At the PET-OMat-S (machine-learned potential) level, K3AgAu2As2 in C2/m shows a bulk modulus of 20 GPa.
At the r2SCAN level, Nb2Ru6VZn3 in Immm shows a bulk modulus of 240 GPa.
According to PET-OMat-S (machine-learned potential), Al8CoNi4Rh in P2/m has a bulk modulus of 137 GPa.
According to PBEsol, RbVN2 in Fd-3m has a bulk modulus of 111 GPa.
According to PET-MAD-S 1.6 (machine-learned potential), Mo3NbV in Cmcm has a bulk modulus of 167 GPa.
At the MACE-MPA-0 (machine-learned potential) level, Cd2MgO6Zn3 in Cm shows a bulk modulus of 107 GPa.
At the PET-MAD-S 1.6 (machine-learned potential) level, Ca2GaPd3 in R-3m shows a bulk modulus of 88 GPa.
At the MACE-MPA-0 (machine-learned potential) level, Y4Ni2Ru2Ga in Cm shows a bulk modulus of 90 GPa.
According to PBEsol, As2SbSe6 in C2/c has a bulk modulus of 34 GPa.
According to HSE06, CsRbH2Br3Cl in C2 has a bulk modulus of 10 GPa.
At the r2SCAN level, CuFe4Ni3 in Cmmm shows a bulk modulus of 191 GPa.
At the PET-OMat-S (machine-learned potential) level, Cu3Ni4Ti in I4/mmm shows a bulk modulus of 172 GPa.
According to PBEsol, Ge2InPd7 in I4/mmm has a bulk modulus of 168 GPa.
According to PBEsol, CaMgY2 in P4/mmm has a bulk modulus of 33 GPa.
At the PET-OMat-S (machine-learned potential) level, CTaW in P-3m1 shows a bulk modulus of 266 GPa.
According to EAM (force field), Fe4Pt4Ni in I4/mmm has a bulk modulus of 202 GPa.
According to SevenNet-0 (machine-learned potential), Al3GaS2Se2Te2 in P1 has a bulk modulus of 20 GPa.
According to PBEsol, Cu4Ga6Y in P-6m2 has a bulk modulus of 102 GPa.
At the PBEsol level, Br6NaRbTe in P312 shows a bulk modulus of 9 GPa.
At the rVV10 level, Co3NiO8 in R-3m shows a bulk modulus of 80 GPa.
At the PET-OMAD-S (machine-learned potential) level, AgAl5 in P-3m1 shows a bulk modulus of 87 GPa.
At the PBEsol level, Cs2LiNaTe2 in P-4m2 shows a bulk modulus of 17 GPa.
According to PBEsol, Ag2Ca4Sr in P21/m has a bulk modulus of 25 GPa.
According to EAM (force field), Ta8Ag in I4/mmm has a bulk modulus of 171 GPa.
At the PET-OMat-S (machine-learned potential) level, ordered Hf0.2Zr0.8N in I4/mmm shows a bulk modulus of 240 GPa.
At the PET-OMAD-S (machine-learned potential) level, MoPd2Si3 in Pmc21 shows a bulk modulus of 185 GPa.
According to PBEsol, Cd3MgO8Sn2 in Pm has a bulk modulus of 149 GPa.
At the PET-OMat-S (machine-learned potential) level, Al2As2BP in P3m1 shows a bulk modulus of 81 GPa.
According to PBEsol, AgCu2Ni in R3m has a bulk modulus of 164 GPa.
At the PET-MAD-S 1.6+D3(BJ) (machine-learned potential) level, Ba2H2Te in I4/mmm shows a bulk modulus of 34 GPa.
At the PBEsol level, CrV11 in Cmmm shows a bulk modulus of 203 GPa.
According to PBEsol, Y3ScC2Se2 in P3m1 has a bulk modulus of 109 GPa.